Calculated properties

Within HSE06, Pb(Zr) in monoclinic ZrO2 (remark: a further charge may be stable) is found to have a highest stable charge of 0.00 e and a lowest stable charge of -2 e.
Within LAK on r2SCAN geometries, a Zn atom (bonded to 4 O; 3.85 Å from the defect) at an O vacancy (charge +2; the missing O was bonded to 1 Ga and 2 Zn; nearest metals Ga at 2.4 Å, Zn at 2.7 Å, Zn at 2.7 Å, Zn at 2.7 Å and Zn at 2.8 Å) in gallium zinc oxide (amorphous, 1 Ga per 5 Zn) (remark: such values missed their lab check; a learned potential made the glass) is found to have a quadrupole coupling C_Q of ⁶⁷Zn of -16.9 MHz.